[r²SCAN-D4/SMD//B3LYP-D4 with no outer waters and a literature proton hydration energy] dissociation step [Cr(SO4)(H2O)5]⁺ = [Cr(SO4)(OH)(H2O)4] + H⁺ (aqueous), ligand, in any protonation state: sulfate (remark: the same calculation in ωB97M-V/SMD missed its lab check; the method's mean absolute error on like measurements is 4.0 log units): pKa at 25 °C = -0.1
[r²SCAN-D4/SMD//B3LYP-D4 with no outer waters and a literature proton hydration energy] formation of the [Sn(C6H4O2)(OH)3(H2O)]⁻ anion by H⁺ release from aqueous [Sn(C6H4O2)(OH)2(H2O)2], ligand, in any protonation state: catecholate (remark: the same calculation in ωB97M-V/SMD missed its lab check; the method's mean absolute error on like measurements is 4.0 log units): pKa at 25 °C = 2.4
[DLPNO-CCSD(T)/CBS//B3LYP-D4 plus ωB97M-V/SMD solvation with no outer waters and a literature proton hydration energy] the aqueous equilibrium [Cd(C2H4NO2)(H2O)4]⁺ + H2O ⇌ [Cd(C2H4NO2)(OH)(H2O)4] + H⁺, ligand, in any protonation state: glycinate (remark: the same calculation in ωB97M-V/SMD missed its lab check; the method's mean absolute error on like measurements is 4.4 log units): pKa at 25 °C = 17.3
[LC-ωPBE-D3(BJ)/SMD//B3LYP-D4 with no outer waters and a literature proton hydration energy] the aqueous equilibrium [Ta(C6H5O7)(OH)3]⁻ ⇌ [TaO(C6H5O7)(OH)2]²⁻ + H⁺, ligand, in any protonation state: citrate (remark: the same calculation in ωB97M-V/SMD missed its lab check; the method's mean absolute error on like measurements is 4.1 log units): pKa at 25 °C = 8.3
[PBE0-D3(BJ)/SMD//B3LYP-D4 with 12 explicit outer waters] acid dissociation [Ru(C2O4)2(H2O)2]⁻ ⇌ [Ru(C2O4)2(OH)(H2O)]²⁻ + H⁺ in aqueous solution, ligand, in any protonation state: oxalate (remark: the same calculation in ωB97M-V/SMD missed its lab check; the method's mean absolute error on like measurements is 2.2 log units): pKa at 25 °C = 6.9
[PBE0-D3(BJ)/SMD//B3LYP-D4 with no outer waters and a literature proton hydration energy] ionization of [Pt(C2H8N2)(H2O)2]²⁺ in water to H⁺ and the conjugate base [Pt(C2H8N2)(OH)(H2O)]⁺, ligand, in any protonation state: ethylenediamine (remark: the same calculation in ωB97M-V/SMD missed its lab check; the method's mean absolute error on like measurements is 4.1 log units): pKa at 25 °C = 3.9
[ωB97M-V/SMD//B3LYP-D4 with 12 explicit outer waters plus a DLPNO-CCSD(T) correction found without them] dissociation of [Bi(NO3)(H2O)7]²⁺ into [Bi(NO3)(OH)(H2O)5]⁺, H2O and H⁺ in water, ligand, in any protonation state: nitrate (remark: the same calculation in ωB97M-V/SMD missed its lab check; the method's mean absolute error on like measurements is 1.9 log units; a species often fell apart among outer waters; a species may have a lower form): pKa at 25 °C = 2.7
[PBE0-D3(BJ)/SMD//B3LYP-D4 with no outer waters and a literature proton hydration energy] the aqueous equilibrium [Cd(C2H8N2)(H2O)4]²⁺ ⇌ [Cd(C2H8N2)(OH)(H2O)2]⁺ + H2O + H⁺, ligand, in any protonation state: ethylenediamine (remark: the same calculation in ωB97M-V/SMD missed its lab check; the method's mean absolute error on like measurements is 4.1 log units): pKa at 25 °C = 11.4